Relaxed structures from a DFT study of interstitial Ti at the perfect screw dislocation in Ge (Fd-3m)

They can include metastable forms and reference structures, such as a clean host or a free molecule. Learned potentials proposed many of the starting structures, and made any amorphous part.

The defect in the dipole's cell (Ge576Ti, charge +2), relaxed in r2SCAN:
577
Lattice="21.2816 -19.7002 2.0054 20.7081 19.7002 -2.014 0 0 16.0607" pbc="T T T"
Ge 30.168 10.256 -1.001
Ge 27.834 9.484 -0.769
Ge 13.86 6.9 -0.662
Ge 13.866 9.359 -0.733
Ge 25.518 6.201 -0.56
Ge 16.184 10.196 -0.593
Ge 23.171 10.284 -0.572
Ge 16.186 12.657 -0.567
Ge 25.485 13.594 -0.614
Ge 18.55 6.133 -0.493
Ge 20.863 6.978 -0.48
Ge 20.854 9.44 -0.531
Ge 23.166 12.749 -0.524
Ge 18.499 13.5 -0.487
Ge 18.478 15.96 -0.356
Ge 18.583 3.674 -0.339
Ge 20.781 16.819 -0.33
Ge 20.718 19.276 -0.069
Ge 16.449 0.375 -0.028
Ge 40.803 0.398 -0.009
Ge 14.19 -0.475 0.051
Ge 28.113 -0.287 0.093
Ge 5.838 0.475 0.079
Ge 30.406 0.693 0.229
Ge 36.058 3.565 0.342
Ge 25.806 -3.623 0.423
Ge 14.115 -2.94 0.379
Ge 5.712 2.924 0.371
Ge 33.817 2.54 0.451
Ge 28.136 -2.76 0.574
Ge 8.043 3.674 0.627
Ge 11.825 -6.295 0.75
Ge 11.834 -3.875 0.67
Ge 8.042 6.154 0.732
Ge 30.458 -6.964 0.869
Ge 31.328 6.974 0.872
Ge 10.356 9.421 1.006
Ge 31.349 9.438 0.959
Ge 9.47 -6.982 1.085
Ge 10.356 6.953 1.09
Ge 32.763 -6.143 1.213
Ge 28.982 6.255 1.225
Ge 12.691 10.197 1.225
Ge 32.745 -3.649 1.3
Ge 28.995 3.824 1.301
Ge 26.671 10.296 1.285
Ge 26.672 12.764 1.342
Ge 7.065 -2.771 1.433
Ge 12.748 2.796 1.403
Ge 15.047 6.1 1.39
Ge 17.36 9.394 1.429
Ge 24.346 9.473 1.42
Ge 15.009 13.479 1.423
Ge 35.091 -2.955 1.545
Ge 15.067 3.638 1.55
Ge 22.037 6.167 1.535
Ge 17.366 6.934 1.487
Ge 24.351 7.01 1.459
Ge 19.675 10.236 1.474
Ge 19.669 12.697 1.514
Ge 21.981 13.543 1.505
Ge 4.751 -3.636 1.554
Ge 26.706 2.932 1.607
Ge 21.953 16.003 1.648
Ge 10.755 -0.568 1.676
Ge 19.76 2.853 1.702
Ge 22.064 3.703 1.682
Ge 34.941 -0.501 1.751
Ge 26.699 0.467 1.928
Ge 17.546 -0.455 2.039
Ge 24.428 -0.392 2.001
Ge 2.29 0.44 1.976
Ge 12.971 0.369 1.966
Ge 19.849 0.397 1.989
Ge 37.267 0.375 1.959
Ge 6.977 -0.337 2.109
Ge 20.038 -16.844 2.263
Ge 22.341 -15.986 2.289
Ge 22.252 -3.695 2.31
Ge 17.599 -2.914 2.284
Ti 32.187 1.361 2.253
Ge 37.244 2.824 2.319
Ge 22.319 -13.525 2.435
Ge 19.958 -7.003 2.446
Ge 15.289 -3.756 2.387
Ge 24.562 -2.843 2.357
Ge 4.54 3.742 2.383
Ge 17.637 -12.789 2.477
Ge 24.633 -12.682 2.511
Ge 17.64 -10.318 2.533
Ge 24.636 -10.219 2.549
Ge 19.96 -9.469 2.49
Ge 15.3 -6.215 2.529
Ge 22.275 -6.157 2.457
Ge 15.313 -13.652 2.555
Ge 26.963 -6.912 2.626
Ge 10.625 -2.892 2.616
Ge 12.979 -9.499 2.736
Ge 26.952 -9.373 2.689
Ge 12.986 -7.047 2.745
Ge 29.315 -3.638 2.703
Ge 29.3 -6.117 2.823
Ge 9.198 3.009 2.76
Ge 32.31 3.8 2.802
Ge 32.491 6.227 2.862
Ge 9.104 0.6 3.045
Ge 30.166 10.273 3.025
Ge 33.974 -7.045 3.212
Ge 8.296 -6.126 3.162
Ge 29.98 0.579 3.235
Ge 11.545 6.113 3.166
Ge 8.314 -3.652 3.28
Ge 11.55 3.642 3.315
Ge 27.831 7.026 3.289
Ge 13.863 9.391 3.281
Ge 27.835 9.487 3.274
Ge 31.613 -2.855 3.372
Ge 30.031 3.075 3.394
Ge 13.869 6.926 3.355
Ge 16.187 10.207 3.418
Ge 23.167 10.276 3.44
Ge 16.181 12.668 3.441
Ge 25.481 13.581 3.387
Ge 36.281 -3.76 3.549
Ge 18.543 6.122 3.517
Ge 25.513 6.205 3.47
Ge 20.857 6.969 3.531
Ge 20.851 9.432 3.48
Ge 23.165 12.738 3.486
Ge 18.495 13.509 3.525
Ge 3.546 -2.835 3.618
Ge 16.26 2.813 3.616
Ge 25.53 3.744 3.611
Ge 38.588 -2.919 3.669
Ge 23.23 2.893 3.715
Ge 18.572 3.66 3.67
Ge 18.476 15.971 3.659
Ge 20.78 16.823 3.687
Ge 38.525 -0.459 3.9
Ge 3.383 -0.391 3.973
Ge 21.02 -0.423 4.023
Ge 27.867 -0.383 3.975
Ge 16.311 0.366 3.993
Ge 23.306 0.435 3.995
Ge 33.966 0.366 4.006
Ge 40.828 0.399 3.966
Ge 20.697 19.279 3.964
Ge 13.991 -0.491 4.1
Ge 5.639 0.462 4.057
Ge 23.519 -16.806 4.271
Ge 18.854 -16.036 4.305
Ge 18.769 -3.733 4.308
Ge 21.077 -2.881 4.287
Ge 18.789 -6.196 4.447
Ge 25.738 -3.651 4.438
Ge 14.113 -2.94 4.392
Ge 5.711 2.925 4.386
Ge 36.033 3.644 4.381
Ge 18.827 -13.574 4.461
Ge 25.805 -13.499 4.521
Ge 21.143 -12.726 4.451
Ge 21.138 -10.262 4.499
Ge 23.457 -9.421 4.542
Ge 16.473 -7.035 4.523
Ge 23.452 -6.957 4.491
Ge 31.721 -0.575 4.491
Ge 14.158 -12.803 4.623
Ge 16.471 -9.499 4.556
Ge 25.77 -6.117 4.591
Ge 11.778 -3.687 4.646
Ge 28.058 -2.815 4.575
Ge 33.69 2.826 4.598
Ge 28.126 -12.683 4.696
Ge 14.151 -10.339 4.694
Ge 28.128 -10.225 4.712
Ge 7.989 3.861 4.681
Ge 11.779 -6.167 4.752
Ge 7.998 6.28 4.762
Ge 30.469 -6.986 4.892
Ge 31.313 6.995 4.944
Ge 30.458 -9.447 4.966
Ge 10.363 9.425 5.023
Ge 31.336 9.453 4.989
Ge 9.462 -6.961 5.113
Ge 10.353 6.965 5.098
Ge 32.824 -6.299 5.215
Ge 32.833 -3.876 5.288
Ge 28.994 6.184 5.276
Ge 12.696 10.195 5.267
Ge 26.651 10.321 5.3
Ge 7.076 -2.813 5.413
Ge 12.761 2.757 5.45
Ge 15.045 6.084 5.403
Ge 17.363 9.385 5.436
Ge 24.337 9.476 5.438
Ge 26.653 12.778 5.363
Ge 15.018 13.477 5.445
Ge 28.919 3.714 5.479
Ge 17.366 6.923 5.5
Ge 24.337 7.014 5.48
Ge 19.678 10.234 5.486
Ge 19.675 12.698 5.521
Ge 21.989 13.547 5.515
Ge 4.758 -3.658 5.553
Ge 35.113 -2.953 5.564
Ge 15.076 3.617 5.569
Ge 22.026 6.169 5.551
Ge 9.073 0.552 5.686
Ge 19.748 2.854 5.715
Ge 26.628 2.917 5.665
Ge 22.051 3.708 5.699
Ge 21.967 16.01 5.656
Ge 35.205 -0.49 5.923
Ge 17.542 -0.459 6.004
Ge 6.858 -0.385 5.971
Ge 24.475 -0.394 6.04
Ge 2.287 0.437 6.038
Ge 19.827 0.396 5.977
Ge 37.457 0.386 5.973
Ge 26.773 0.468 5.985
Ge 12.855 0.324 6.131
Ge 20.04 -16.847 6.273
Ge 22.345 -15.996 6.299
Ge 22.245 -3.693 6.334
Ge 17.589 -2.916 6.291
Ge 37.25 2.826 6.328
Ge 22.322 -13.534 6.447
Ge 15.283 -3.761 6.405
Ge 24.553 -2.844 6.391
Ge 4.538 3.741 6.394
Ge 17.651 -12.762 6.493
Ge 24.637 -12.693 6.526
Ge 17.645 -10.3 6.55
Ge 19.964 -9.459 6.507
Ge 19.958 -6.997 6.466
Ge 15.299 -6.222 6.535
Ge 22.274 -6.155 6.477
Ge 15.328 -13.598 6.599
Ge 24.631 -10.232 6.563
Ge 26.951 -6.953 6.635
Ge 9.199 2.876 6.628
Ge 12.971 -9.498 6.726
Ge 26.956 -9.419 6.698
Ge 12.975 -7.036 6.709
Ge 29.275 -3.674 6.701
Ge 32.472 3.641 6.736
Ge 29.278 -6.144 6.83
Ge 10.627 -3.019 6.779
Ge 32.512 6.12 6.852
Ge 10.725 -0.61 7.063
Ge 31.787 -0.635 7.071
Ge 30.157 10.275 7.05
Ge 8.275 -6.12 7.19
Ge 31.636 -3.056 7.232
Ge 11.524 6.104 7.174
Ge 33.985 -7.052 7.277
Ge 8.274 -3.651 7.329
Ge 11.509 3.632 7.297
Ge 27.808 7.057 7.28
Ge 13.871 9.35 7.294
Ge 27.821 9.505 7.271
Ge 30.171 2.881 7.412
Ge 13.863 6.894 7.366
Ge 16.19 10.185 7.426
Ge 16.197 12.642 7.446
Ge 25.482 13.6 7.414
Ge 18.549 6.133 7.537
Ge 25.502 6.205 7.484
Ge 20.852 9.441 7.499
Ge 23.168 10.287 7.459
Ge 23.164 12.751 7.506
Ge 18.505 13.498 7.537
Ge 36.292 -3.761 7.57
Ge 3.569 -2.837 7.621
Ge 16.278 2.822 7.644
Ge 20.861 6.978 7.552
Ge 38.594 -2.916 7.692
Ge 23.196 2.892 7.74
Ge 18.582 3.673 7.694
Ge 25.489 3.745 7.66
Ge 18.491 15.959 7.668
Ge 20.792 16.819 7.696
Ge 33.905 0.336 7.895
Ge 38.549 -0.46 7.972
Ge 3.524 -0.388 7.991
Ge 20.971 -0.424 8.03
Ge 16.454 0.375 8.005
Ge 23.263 0.433 7.994
Ge 40.825 0.404 8.006
Ge 20.734 19.276 7.95
Ge 14.194 -0.474 8.082
Ge 27.852 -0.394 8.073
Ge 5.84 0.473 8.104
Ge 23.513 -16.804 8.294
Ge 18.855 -16.023 8.308
Ge 18.756 -3.728 8.323
Ge 21.061 -2.881 8.304
Ge 30.066 0.555 8.336
Ge 14.117 -2.939 8.41
Ge 5.714 2.922 8.398
Ge 36.071 3.625 8.414
Ge 18.835 -13.565 8.473
Ge 25.807 -13.5 8.545
Ge 21.149 -12.723 8.462
Ge 21.141 -10.262 8.512
Ge 16.464 -7.031 8.541
Ge 23.453 -6.961 8.506
Ge 18.78 -6.191 8.463
Ge 25.75 -3.666 8.453
Ge 14.14 -12.777 8.649
Ge 16.47 -9.493 8.574
Ge 23.458 -9.423 8.555
Ge 25.772 -6.129 8.602
Ge 28.068 -2.826 8.606
Ge 33.757 2.767 8.561
Ge 14.141 -10.307 8.712
Ge 11.835 -3.873 8.701
Ge 8.044 3.672 8.656
Ge 28.119 -12.667 8.762
Ge 28.125 -10.214 8.757
Ge 11.825 -6.293 8.783
Ge 8.041 6.151 8.762
Ge 30.466 -6.982 8.903
Ge 31.343 6.976 8.932
Ge 30.462 -9.447 8.982
Ge 10.357 9.412 9.039
Ge 31.353 9.439 8.993
Ge 9.466 -6.968 9.125
Ge 10.356 6.947 9.121
Ge 32.794 -6.212 9.239
Ge 32.805 -3.749 9.33
Ge 28.987 6.288 9.256
Ge 12.696 10.174 9.26
Ge 26.66 10.316 9.32
Ge 12.748 2.797 9.434
Ge 28.979 3.865 9.355
Ge 15.045 6.102 9.424
Ge 26.666 12.779 9.376
Ge 15.028 13.437 9.44
Ge 7.065 -2.771 9.464
Ge 17.364 6.934 9.518
Ge 24.343 7.018 9.501
Ge 17.359 9.394 9.459
Ge 24.34 9.481 9.455
Ge 19.674 10.238 9.505
Ge 19.668 12.698 9.545
Ge 21.979 13.545 9.536
Ge 4.749 -3.632 9.583
Ge 35.125 -2.956 9.585
Ge 26.702 2.925 9.644
Ge 15.066 3.64 9.582
Ge 22.031 6.17 9.572
Ge 10.755 -0.566 9.707
Ge 19.75 2.855 9.744
Ge 22.049 3.707 9.732
Ge 21.952 16.005 9.681
Ge 35.061 -0.502 9.884
Ge 24.389 -0.394 10.048
Ge 2.301 0.441 10
Ge 12.972 0.37 9.997
Ge 19.847 0.4 10.039
Ge 37.356 0.369 9.993
Ge 26.647 0.46 9.991
Ge 17.545 -0.454 10.08
Ge 6.973 -0.336 10.139
Ge 20.033 -16.84 10.286
Ge 22.339 -15.985 10.314
Ge 22.243 -3.696 10.344
Ge 17.598 -2.913 10.32
Ge 15.289 -3.754 10.42
Ge 24.548 -2.844 10.395
Ge 37.267 2.819 10.364
Ge 4.542 3.742 10.409
Ge 22.319 -13.524 10.464
Ge 17.654 -12.766 10.508
Ge 24.632 -12.685 10.541
Ge 19.965 -9.462 10.521
Ge 19.958 -6.999 10.477
Ge 22.272 -6.157 10.489
Ge 15.334 -13.606 10.601
Ge 17.648 -10.302 10.564
Ge 24.633 -10.223 10.579
Ge 15.301 -6.214 10.561
Ge 10.625 -2.889 10.647
Ge 26.949 -9.383 10.719
Ge 26.958 -6.924 10.654
Ge 29.314 -3.661 10.724
Ge 32.557 3.641 10.701
Ge 12.982 -9.496 10.773
Ge 12.987 -7.045 10.777
Ge 29.294 -6.132 10.846
Ge 9.197 3.009 10.791
Ge 30.113 0.603 10.945
Ge 32.545 6.112 10.853
Ge 9.102 0.6 11.076
Ge 30.174 10.269 11.06
Ge 8.294 -6.118 11.201
Ge 11.544 6.112 11.2
Ge 33.989 -7.079 11.252
Ge 8.313 -3.645 11.316
Ge 31.645 -2.94 11.32
Ge 30.207 3.013 11.259
Ge 11.548 3.641 11.347
Ge 27.833 7.051 11.314
Ge 13.86 9.391 11.324
Ge 27.834 9.505 11.298
Ge 13.867 6.925 11.393
Ge 25.477 13.586 11.423
Ge 25.521 6.206 11.499
Ge 20.847 9.436 11.514
Ge 16.187 10.2 11.453
Ge 23.162 10.281 11.475
Ge 16.183 12.658 11.478
Ge 23.16 12.743 11.52
Ge 36.317 -3.818 11.558
Ge 25.546 3.743 11.65
Ge 18.538 6.127 11.552
Ge 20.852 6.973 11.566
Ge 18.495 13.506 11.56
Ge 38.606 -2.929 11.696
Ge 3.544 -2.834 11.65
Ge 16.255 2.815 11.651
Ge 18.564 3.665 11.708
Ge 18.474 15.967 11.696
Ge 20.777 16.822 11.722
Ge 23.242 2.895 11.752
Ge 38.584 -0.469 11.936
Ge 28.002 -0.325 11.936
Ge 3.379 -0.389 12.007
Ge 16.308 0.368 12.03
Ge 34.008 0.361 11.98
Ge 40.869 0.397 11.998
Ge 20.699 19.277 12.011
Ge 13.988 -0.49 12.134
Ge 21.036 -0.416 12.074
Ge 23.329 0.44 12.061
Ge 5.636 0.462 12.089
Ge 31.805 -0.621 12.179
Ge 23.521 -16.805 12.295
Ge 18.867 -16.029 12.334
Ge 18.775 -3.727 12.343
Ge 21.084 -2.875 12.326
Ge 14.113 -2.939 12.425
Ge 5.708 2.926 12.416
Ge 36.075 3.636 12.436
Ge 18.835 -13.567 12.493
Ge 21.15 -12.72 12.483
Ge 21.144 -10.256 12.53
Ge 23.461 -6.948 12.52
Ge 18.795 -6.189 12.48
Ge 25.763 -3.633 12.461
Ge 25.805 -13.499 12.552
Ge 16.481 -9.489 12.589
Ge 23.462 -9.414 12.572
Ge 16.48 -7.027 12.555
Ge 25.781 -6.105 12.618
Ge 28.08 -2.771 12.581
Ge 33.762 2.79 12.604
Ge 14.166 -12.787 12.66
Ge 28.125 -12.685 12.726
Ge 14.165 -10.33 12.728
Ge 28.126 -10.228 12.742
Ge 11.778 -3.686 12.678
Ge 7.987 3.861 12.712
Ge 11.781 -6.164 12.783
Ge 7.997 6.281 12.793
Ge 30.465 -6.99 12.92
Ge 31.367 6.949 12.938
Ge 30.455 -9.45 12.995
Ge 31.36 9.418 13.002
Ge 9.465 -6.963 13.145
Ge 10.351 6.968 13.13
Ge 10.359 9.429 13.055
Ge 32.821 -6.312 13.238
Ge 32.833 -3.897 13.298
Ge 29.033 6.199 13.262
Ge 12.687 10.211 13.307
Ge 26.654 10.318 13.332
Ge 7.072 -2.81 13.447
Ge 29.05 3.741 13.358
Ge 15.043 6.085 13.438
Ge 26.654 12.776 13.394
Ge 35.142 -3.034 13.549
Ge 12.757 2.757 13.482
Ge 17.362 6.928 13.537
Ge 24.341 7.014 13.507
Ge 17.359 9.391 13.476
Ge 24.339 9.476 13.466
Ge 19.675 10.236 13.521
Ge 15.013 13.466 13.482
Ge 4.754 -3.654 13.589
Ge 15.071 3.617 13.604
Ge 22.029 6.171 13.58
Ge 19.672 12.699 13.558
Ge 21.986 13.548 13.551
Ge 9.069 0.553 13.719
Ge 19.752 2.857 13.746
Ge 26.741 2.93 13.654
Ge 22.057 3.709 13.729
Ge 21.962 16.011 13.693
Ge 35.277 -0.608 13.807
Ge 17.544 -0.457 14.038
Ge 6.854 -0.383 14.005
Ge 19.83 0.4 14.014
Ge 37.477 0.356 13.99
Ge 26.946 0.489 14.017
Ge 24.597 -0.368 14.073
Ge 2.288 0.437 14.079
Ge 12.85 0.323 14.162
Ge 20.06 -16.848 14.298
Ge 22.358 -15.992 14.326
Ge 17.592 -2.913 14.323
Ge 15.285 -3.759 14.437
Ge 22.276 -3.676 14.364
Ge 24.593 -2.821 14.422
Ge 37.296 2.804 14.356
Ge 4.538 3.743 14.427
Ge 22.326 -13.531 14.479
Ge 17.659 -12.757 14.526
Ge 19.973 -9.451 14.539
Ge 19.972 -6.987 14.497
Ge 22.29 -6.141 14.508
Ge 15.343 -13.6 14.627
Ge 24.64 -12.688 14.557
Ge 17.655 -10.293 14.582
Ge 24.635 -10.227 14.594
Ge 15.303 -6.218 14.567
Ge 26.958 -9.412 14.728
Ge 12.979 -7.032 14.739
Ge 26.957 -6.944 14.662
Ge 29.285 -3.653 14.707
Ge 31.738 -0.601 14.733
Ge 9.196 2.877 14.659
Ge 12.981 -9.492 14.754
Ge 10.626 -3.02 14.809
Ge 32.565 3.628 14.758
Ge 29.276 -6.125 14.852
Ge 32.551 6.099 14.88
Ge 10.721 -0.61 15.095
Ge 8.275 -6.122 15.219
Ge 31.63 -2.984 15.197
Ge 11.523 6.107 15.205
Ge 33.967 -7.029 15.321
Ge 30.225 2.947 15.342
Ge 11.506 3.634 15.329
Ge 27.831 7.031 15.289
Ge 8.274 -3.653 15.36
Ge 36.278 -3.78 15.6
Ge 33.911 0.245 15.645
Ge 25.541 3.741 15.65
Ge 38.578 -2.924 15.729
Ge 3.565 -2.837 15.657
Ge 16.278 2.821 15.673
Ge 23.235 2.895 15.751
Ge 38.519 -0.47 16.015
Ge 3.521 -0.388 16.031
Ge 21.004 -0.419 16.049
Ge 23.311 0.435 16.003
Ge 23.514 -16.804 16.327
Ge 18.883 -16.031 16.337
Ge 21.076 -2.875 16.33
Ge 18.768 -3.722 16.351
Ge 18.839 -13.57 16.505
Ge 21.151 -12.719 16.494
Ge 21.149 -10.255 16.544
Ge 23.472 -6.942 16.537
Ge 18.788 -6.185 16.493
Ge 25.807 -13.498 16.577
Ge 16.478 -9.486 16.604
Ge 23.467 -9.409 16.586
Ge 16.472 -7.025 16.571
Ge 25.796 -6.097 16.631
Ge 14.155 -12.763 16.672
Ge 14.153 -10.298 16.74
Ge 28.12 -12.661 16.793
Ge 28.125 -10.207 16.787
Ge 30.46 -9.433 17.013
